Crystal	Space group	Functional	Remark	Bulk modulus [GPa]
AlIn$_3$Ge$_2$S$_2$	#5	MACE-MPA-0 (machine-learned potential)	-	52
CdZn5STe4Se	Cm	Stillinger-Weber (force field)	-	68
MgCo$_3$Al$_2$	#123	PET-OMat-S (machine-learned potential)	-	139
RbNaHgF$_6$	#149	DFT-PBEsol	doubtful: the cell is unstable against strain in DFT	21